Within HSE06, tetragonal MgCuSTe (P4/mmm) is found to have a density of states within about 0.2 eV of the Fermi level of 0.285 states/eV per atom.